Simulation summary

With DFT (r2SCAN), we obtain for the Zn2NCl(1 1 0) surface (Pna2_1, no. 33) a specific surface energy of 0.71 J/m².

With DFT (r2SCAN), we obtain for FeGa (P6_3/mmc, no. 194) a D_calc of 7.91 g/cm³, a decomposition energy ΔE_d (compound minus competing phases) of 59 meV atom⁻¹, a cohesive energy per atom of 3.81 eV/atom and a D(E_F) of 0.29 per eV per atom.

With hybrid DFT (HSE06), we obtain for Mg3Fe9O15N (R3m, no. 160) an E_form of -1.86 eV/atom.

Calculations on Mn3AlAs3 (C222_1, no. 20) with r2SCAN+rVV10 yield a largest site-resolved magnetic moment of 4.11 μ_B, a volume magnetization μ_0M of 0.00 T and an energy change from FM to the most stable non-FM ordering of -369 meV per magnetic atom.

Calculations on AlHf2O3 (Amm2, no. 38) with DFT (r2SCAN) yield a calculated band gap E_g of 0.00 eV.

Calculations on LiLa3HfTiO9 (P3c1, no. 158) with DFT (r2SCAN) yield a V/N of 12.9 Å³/atom.

With G₀W₀@r2SCAN, we obtain for Li6ZnV3O3H6F23 (R3) (start: r²SCAN) a G0W0-corrected r2SCAN minimum direct band gap of 9.15 eV and an E_g,dir − E_g (G0W0 on r2SCAN) of 0.00 eV.

Calculations on the YFe3Si2(10-11) surface (P6/mmm, no. 191) with DFT (r2SCAN) yield a specific surface energy of 2.08 J/m².